DFT results

Crystal, Case, Theory, Remark, Result
bare TiN(100), "reaction Ru(tmm)(CO)3 → Ru(tmm)(CO)2* + CO* (Ru(tmm)(CO)3 = tricarbonyl(trimethylenemethane)ruthenium) at a full inhibitor layer of CF3C2H4SH (bound by CF3C2H4SH → C3H4SF3* + ½ H2; 5.6 per nm²), 1.78 nm² cell, gas at 10 Pa", transition-state theory on r2SCAN+rVV10, "not checked against measurements; from a constrained structure, not a true saddle; with estimated vibrations", "lg(A/s⁻¹) for the forward reaction of the adsorbed reactant, T = 250 °C 11.3; log10 k_fwd (k_fwd in s⁻¹, adsorbed reactant) at 250 °C -68.7"
bare Rh(111), "reaction Ru(EtCp)2 → C14H17Ru* + H* (by C-H scission; Ru(EtCp)2 = bis(ethylcyclopentadienyl)ruthenium) at a full inhibitor layer of aniline (bound by aniline → C6H6N* + ½ H2; 3.0 per nm²), less one molecule per cell,, 0.99 nm² cell", rev-vdW-DF2//r2SCAN+rVV10, not checked against measurements; its electronic state is in doubt; r2SCAN+rVV10's magnetism here may be an artefact, "TS energy relative to separated reactants -0.45 eV; barrier height measured from the adsorbed state 0.49 eV; ΔETS, inhibited minus uninhibited surface, each at its best site 0.98 eV; energy change of reaction from isolated reactants to adsorbed products -1.00 eV"
"amorphous HfO2 with 6.7 OH per nm², carrying the product of Mo(cht)(CO)3 → Mo(cht)(CO)2* + CO", "reaction Mo(cht)(CO)2* + H2 → MoH(cht)(CO)2* + H* (with that H on an atom that held the fragment, with further changes of bonds), 1.19 nm² cell, gas at 10 Pa", transition-state theory on optB88-vdW//r2SCAN+rVV10, "not checked against measurements; one patch of a glass that a learned potential made; other bonds change too; the precursor's own reaction is doubtful; the product can fall back, so it assumes a further step that takes 1 s; the reference surface relaxed to a lower form; the saddle may be that of another motion; the surface rearranged as it relaxed; with estimated vibrations", "log10 of the net turnover frequency in s⁻¹ at 150 °C, neglecting competing reactions -17.1; log10 of the net turnover frequency in s⁻¹ at 250 °C, neglecting competing reactions -15.9; log10 of the net turnover frequency in s⁻¹ at 350 °C, neglecting competing reactions -15.1; log10 of the net turnover frequency in s⁻¹ at 450 °C, neglecting competing reactions -14.5"
hydroxyl-covered hexagonal La2O3(0001) (OH coverage 10.0 nm⁻²), "reaction Ru(tmm)(CO)3 → RuC7H6O3* (in which the surface's O-H bond parts; Ru(tmm)(CO)3 = tricarbonyl(trimethylenemethane)ruthenium) at a full inhibitor layer of aniline (bound by aniline + OH* → C6H6N* + H2O; 3.3 per nm²), surface cell area 1.20 nm², p = 10 Pa", transition-state theory on r2SCAN+rVV10, "not checked against measurements; the inhibitors move aside, over an unknown barrier; the slab has a lower form; the surface has many forms, and lower ones may exist; with estimated vibrations", "Arrhenius activation energy of the reaction from the adsorbed state at 250 °C 1.80 eV; lg(A/s⁻¹) for the forward reaction of the adsorbed reactant, T = 250 °C 12.3; log10 k_fwd (k_fwd in s⁻¹, adsorbed reactant) at 250 °C -5.0; log10 of the reaction probability at 250 °C -16.9"
bare Co(0001) vs. a-SiO2 (4.1 OH/nm²), "initial uptake of trichloro(cyclopentadienyl)hafnium with no inhibitor, precursor pressure of 10 Pa", transition-state theory on optB88-vdW//r2SCAN+rVV10 (no better than guessing on published processes), "r2SCAN+rVV10 missed its lab check on sticking probabilities; first steps on ideal surfaces, not a film's selectivity; one patch of a glass that a learned potential made; the slab has a lower form; this approach missed its lab check on selectivity; uptake on Co(0001) may be too high; uptake on SiO2 may be too low", base-10 logarithm of the uptake rate on Co(0001) relative to SiO2 at 150 °C 0.2; base-10 logarithm of the uptake rate on Co(0001) relative to SiO2 at 250 °C 1.0
clean (100) facet of Cu, "RuO4 adsorbed, 1.01 nm² supercell", transition-state theory on rev-vdW-DF2//r2SCAN+rVV10, this method missed its lab check on desorption, Arrhenius E_des for intact molecular desorption at 250 °C 2.57 eV; decadic logarithm of the molecular desorption rate constant in s⁻¹ at 150 °C -14.5; decadic logarithm of the molecular desorption rate constant in s⁻¹ at 250 °C -8.7; decadic logarithm of the molecular desorption rate constant in s⁻¹ at 350 °C -4.7; decadic logarithm of the molecular desorption rate constant in s⁻¹ at 450 °C -1.9
"hydroxylated monoclinic ZrO2(-111), with 4.5 bridging OH per nm², carrying the product of O-H* + Mo(NMe2)4 → O-Mo(NMe2)3* + HNMe2", "reaction Mo(NMe2)3* + H2 → MoH(NMe2)2* + HNMe2 (with further changes of bonds), 1.33 nm² supercell", HSE06-D3(BJ)//r2SCAN+rVV10, not checked against measurements; a structure isn't fully relaxed; other bonds change too; the precursor's own reaction is doubtful, reaction energy for desorption of the gaseous product 0.85 eV
wurtzite CoO(0001) with 5.7 bridging OH per nm² (a model of cobalt's native oxide), "H2O adsorbed on a full inhibitor layer of ethanol (bound by EtOH + OH* → C2H5O* + H2O; 5.7 per nm²), 1.40 nm² cell", r2SCAN+rVV10, includes a rearrangement of the surface; the reference surface relaxed to a lower form, "shortest oxygen–cobalt distance, from the molecule to the surface 2.00 Å; shortest hydrogen–oxygen distance, from the molecule to the surface 1.46 Å; relative lengthening of the molecule's most elongated O-H bond upon adsorption 8 %; sum of the Bader net atomic charges over the adsorbed molecule -0.01 e"
clean (110) facet of W, "reaction MoCl5 → MoCl4* + Cl* at a full inhibitor layer of benzoic acid (bound by PhCOOH → C7H5O2* + ½ H2; 2.0 per nm²), less one molecule per cell,, 1.48 nm² supercell", optB88-vdW//r2SCAN+rVV10, "not checked against measurements; from a constrained structure, not a true saddle", "TS energy relative to separated reactants -6.36 eV; ΔETS, inhibited minus uninhibited surface, each at its best site -0.36 eV"
amorphous Al2O3 with 7.2 OH per nm², "diethylzinc adsorbed on a full inhibitor layer of (dimethylamino)trimethylsilane (bound by SiMe3(NMe2) + H* → SiC3H9* + C2H7N; 2.7 per nm²), less one molecule per cell,, 1.11 nm² cell", rev-vdW-DF2//r2SCAN+rVV10, not checked against measurements; one patch of a glass that a learned potential made; the slab has a lower form, "adsorption energy for molecular (undissociated) adsorption, negative if favorable -0.97 eV"
amorphous SiO2 with 4.1 OH per nm², "tricarbonyl(trimethylenemethane)ruthenium adsorbed on a full inhibitor layer of phenylphosphonic acid (bound by PhPO3H2 + OH* → PC6H6O3* + H2O; 3.4 per nm²), less one molecule per cell,, 1.45 nm² cell, gas at 10 Pa", transition-state theory on optB88-vdW//r2SCAN+rVV10, not checked against measurements; one patch of a glass that a learned potential made; the slab has a lower form; with estimated vibrations, "log10 θ_mol,eq (fractional, non-reactive) at 250 °C -4.4"
"Cl/NH-terminated β-Si3N4(0001) (6.0 Cl nm⁻², 6.0 NH nm⁻²)", "reaction N-H* + HfCl4 → N-HfCl3* + HCl, surface cell area 1.50 nm², p = 10 Pa", transition-state theory on HSE06-D3(BJ)//r2SCAN+rVV10, r2SCAN+rVV10 missed its lab check on sticking probabilities; a lower path may exist; with estimated vibrations, "log10 k_fwd (k_fwd in s⁻¹, adsorbed reactant) at 250 °C -22.2"